- La4As2TeS (Imma): BLYP average DOS within approximately ±0.4 eV of the Fermi level 0.442 states/eV per atom
- MgInAl (P4/nmm), (100) surface, 10.8 Å film: PBEsol+SOC average DOS within approximately ±0.2 eV of the Fermi level 0.529 states/eV per atom
- BaRu2O8(110) surface (C2/m), thickness t = 14.1 Å: DFT-r2SCAN magnetic moment per atom 0.18 Bohr magnetons per atom
- Bi2Se3(100) surface (P2_1/m), thickness t = 21.7 Å: DFT-PBEsol conduction band minimum below the vacuum level 4.63 eV
- half-Heusler HoAuPb: DFT-PBEsol E_f -0.68 eV/atom
- K8Na3Tl13 (R-3m), neutral K vacancy (12-fold site), 24-atom simulation cell: DFT-HSE06 average DOS within approximately ±0.4 eV of the Fermi level 0.452 states/eV per atom
- Ag4Al3 (C2/m): HSE12s calculated E_gap 0.00 eV
- SrPtH4(001) surface (Immm), thickness t = 3.5 Å: DFT-HSE06 calculated E_gap 2.66 eV
- rhombohedral NdOF(0001) surface, thickness t = 13.0 Å: DFT-r2SCAN (remark: doubtful: the cell isn't fully relaxed) conduction band minimum below the vacuum level 3.22 eV
- BaZn2AlSn(100) surface (I4mm), thickness t = 11.5 Å: DFT-r2SCAN surface energy σ 0.77 J/m2
- KNa2VSe4, thin (100)-oriented layer, thickness ≈ 11 Å, indices referred to the ordered cell: DFT-r2SCAN ionization potential 5.81 eV
- Mo4Ni3 (P6/mmm), substitutional Cu on the Ni site, dopant: Cu, 16.7%: DFT-HSE06 (remark: doubtful: the cells may differ in a second way, such as a distortion that only some of them made, so their differences needn't come from the stated change) average DOS within approximately ±0.4 eV of the Fermi level 0.706 states/eV per atom
- Fr5Br2I3(110) surface (C2/m), thickness t = 20.3 Å: DFT-r2SCAN ionization potential 5.30 eV
- Ru3Co2 (P-3m1): DFT-PBEsol average DOS within approximately ±0.2 eV of the Fermi level 1.006 states/eV per atom, spin polarization around the Fermi energy -3.96 %, largest on-site spin moment 1.294 Bohr magnetons
- RaBe2P2 (I4/mmm): r²SCAN+D3(BJ)-ATM atomic volume 18.6 Å^3/atom
- ScHf2N3(10-10) surface (P-3m1), thickness t = 5.5 Å: SOGGA average DOS within approximately ±0.2 eV of the Fermi level 0.422 states/eV per atom
- Sc4Ir3Ni (I4/mmm), Ru substituting for Ir (site 1 of 2), 1 in 12: DFT-r2SCAN substitution energy 0.91 eV
- Y2CuS (P21/m): DFT-HSE06 calculated E_gap 0.00 eV
- CdZn6S7 (C2), neutral Cu in an interstitial position, 28-atom host supercell, chemical potentials taken from the elemental phases: DFT-r2SCAN defect formation enthalpy ΔH_f 3.13 eV
- GdCoBC (Cc): PBEsol+DMFT maximum long-time d-shell magnetic moment in the paramagnetic phase 0.244 Bohr magnetons, instantaneous d-shell moment (maximum over sites) 1.458 Bohr magnetons, quasiparticle mass enhancement 1.346
- CuMnGaSeS2 (P1): PET-OMat-S (machine-learned potential) (remark: not the ground state) G_Hill 24.10 GPa, aggregate Young's modulus Y (VRH) 64.33 GPa, ω_max(Γ) of the simulation cell 341.1 cm⁻¹, E_mix (ref. CuMnGaS3 and CuMnGaSe3, both Cm) 1.428 meV atom⁻¹, ν_VRH 0.335, speed of sound (longitudinal, polycrystalline) 4.713 km s⁻¹
- ringwoodite (Mg2SiO4), substitutional Ru on the Mg site, 1 out of 8: DFT-HSE06 calculated maximum gap around the Fermi energy 3.727 eV, calculated E_gap (HOMO-LUMO) 3.727 eV; vs experiment: undoped Mg2SiO4 (forsterite, Pnma): band gap 7.8 eV
- BaSrZnAl (R3m), K substituting for Sr, 1 in 7: DFT-HSE06 substitution energy 0.75 eV
- rutile VO2 (P42/mnm), (101) surface, 11.9 Å film: DFT-HSE06 average DOS within approximately ±0.2 eV of the Fermi level 0.098 states/eV per atom, spin polarization around the Fermi energy 100 %, largest on-site spin moment 1.206 Bohr magnetons